DFT-r2SCAN gives Tb5Pd2In4 (Pbam, No. 55) a states at the Fermi level per eV per atom of its element (Tb 5d) of 0.78, a states at the Fermi level per eV per atom of its element (Pd 4d) of 0.11, a states at the Fermi level per eV per atom of its element (In 5s) of 0.028 and a states at the Fermi level per eV per atom of its element (In 5p) of 0.36.

r2SCAN shifted to the HSE06 gap gives LaAg5S4 (C2/m, No. 12) a refractive index at long wavelengths of 2.74, an electronic permittivity of 7.53, a refractive index at 589 nm of 2.90, a birefringence at long wavelengths of 0.114, a birefringence at 589 nm of 0.091 and an onset of direct absorption at 1 per μm of 1.19 eV.

DFT-HSE06 gives Sc6Te3Se2S (C2/m, No. 12) a calculated band gap of 0.00 eV.

r2SCAN+rVV10 shifted to the HSE06 gap predicts that Ba2YInTe5 (Cmc2_1, No. 36) has a refractive index at 589 nm (along a) of 3.19, a refractive index at 589 nm (along b) of 2.93 and a refractive index at 589 nm (along c) of 3.23.

r2SCAN+rVV10 gives Y3AuS (Pnma, No. 62) a mean Bader charge (Y) of 1.43 e, a mean Bader charge (Au) of -2.54 e and a mean Bader charge (S) of -1.74 e.

r2SCAN+rVV10 gives La2Ag3SnSe6 (C2/m, No. 12) a volume of 24.7 Å³/atom.

DFT-r2SCAN gives the 121Sb Mössbauer effect in Ca2Rh4SnSb3 (P-4m2, No. 115) a mean isomer shift against InSb of 1.92 mm/s.

r2SCAN+rVV10 shifted to the HSE06 gap predicts that NpI2Cl3 (Imm2, No. 44) has a calculated onset above band gap of 0.11 eV, an onset of direct absorption at 10 per μm of 0.93 eV and an efficiency of an ideal solar cell 0.5 μm thick by direct absorption of 18.6 %.

DFT-r2SCAN predicts that Zr6WRh5 (Immm, No. 71) has a field gradient Vzz (W) of -1.83 ×10²¹ V/m² and a field gradient's asymmetry (W) of 0.15.

DFT-r2SCAN gives Sr2RuAuN (P4/mmm, No. 123) a shear modulus of 39.1 GPa, a Young's modulus of 100 GPa, a Poisson ratio of 0.28, a density of 7.36 g/cm³, a hydrostatic bulk modulus of 67.5 GPa and a universal anisotropy index of 2.6.

r2SCAN+U+rVV10 predicts that cobalt dioxide (Cm, No. 8) has a mean Bader charge (Co) of 1.69 e and a mean Bader charge (O) of -0.84 e.

DFT-r2SCAN predicts that Y4N3S (P6_3/mmc, No. 194) has a plasma frequency of 3.22 eV, a rms Fermi velocity of 6.35 ×10⁵ m/s, a resistivity times mean free path of 31.3 ×10⁻¹⁶ Ω m², a lowest plasma frequency of 0.91 eV, a highest plasma frequency of 3.89 eV and a resistivity times mean free path along best axis of 21.9 ×10⁻¹⁶ Ω m².

r2SCAN+rVV10 predicts that Li3NpPu2Te6 (C2/m, No. 12) has an other spins edge below the valence band top of 0.74 eV and an other spins edge above the conduction band bottom of 0.94 eV.

DFT-r2SCAN gives η-Mo3Co3N a mean Bader charge (Mo) of 0.75 e, a mean Bader charge (Co) of -0.23 e and a mean Bader charge (N) of -1.56 e.

DFT-r2SCAN gives Ta3Nb2W (P2_1/m, No. 11) an interband ε2 (3 eV) of 19 and an interband ε2 (5 eV) of 20.

r2SCAN+U+rVV10 gives Cs2VI2Cl4 (Immm) a mean Bader basin volume (Cs) of 37.2 Å³, a mean Bader basin volume (V) of 9.1 Å³, a mean Bader basin volume (I) of 44.9 Å³ and a mean Bader basin volume (Cl) of 30.6 Å³.

DFT-r2SCAN gives the 119Sn Mössbauer effect in TiFeIrSn (F-43m, No. 216) an isomer shift against CaSnO3 or SnO2 (Sn) of 1.12 mm/s, a quadrupole splitting (Sn) of -0.08 mm/s, a field gradient Vzz (Sn) of 0.95 ×10²¹ V/m² and a field gradient's asymmetry (Sn) of 0.00.

DFT-r2SCAN gives SrMg3Al (P2_1/m, No. 11) a resistivity times mean free path along worst axis of 28.3 ×10⁻¹⁶ Ω m².

DFT-r2SCAN predicts that YAgGa5 (P4/mmm, No. 123) (remark: metallic, and in good metals electrons carry most of the heat) has a bulk over shear modulus of 2.63, a longitudinal sound speed of 4.04 km/s, a transverse sound speed of 2.03 km/s, a mean sound speed of 2.28 km/s, a Debye temperature of 252 K and a minimum lattice thermal conductivity of 0.63 W/(m K).

r2SCAN shifted to the HSE06 gap gives Na2UF8 (I4/mmm) an onset of direct absorption at 1 per μm of 4.82 eV, a calculated onset above band gap of 0.16 eV, an onset of direct absorption at 10 per μm of 5.06 eV, a direct absorption at 589 nm of 0.00 per μm and an efficiency of an ideal solar cell 0.5 μm thick by direct absorption of 0.0 %.

DFT-r2SCAN predicts that Mg2TaAl5 (I4/mmm, No. 139) has a mean Bader charge (Mg) of 1.48 e, a mean Bader charge (Ta) of -0.90 e and a mean Bader charge (Al) of -0.41 e.

DFT-r2SCAN gives Ni4Cu4Ga (I4/mmm, No. 139) an elastic constant (C11) of 311 GPa, an elastic constant (C12) of 79.8 GPa, an elastic constant (C13) of 147 GPa, an elastic constant (C33) of 245 GPa, an elastic constant (C44) of 108 GPa and an elastic constant (C66) of 35.1 GPa.

DFT-r2SCAN gives Na2SrMg(PO4)2 (C2/c, No. 15) a field gradient Vzz (Na) of -0.69 ×10²¹ V/m², a field gradient's asymmetry (Na) of 0.28, a quadrupole coupling size (Na) of 1.73 MHz, a highest NQR line (Na) of 0.878 MHz, a field gradient Vzz (Sr) of -3.69 ×10²¹ V/m² and a field gradient's asymmetry (Sr) of 0.74.

DFT-r2SCAN predicts that YRh2IrC (P4/mmm, No. 123) has a unscreened plasma energy of free electrons of 1.86 eV, a least unscreened plasma energy over polarisations of 1.81 eV, a lowest plasmon of 13.36 eV, a sunlight absorbed by an opaque piece of 49 %, a daylight through a 10 nm film of 20 % and a width of hyperbolic range of 0.00 eV.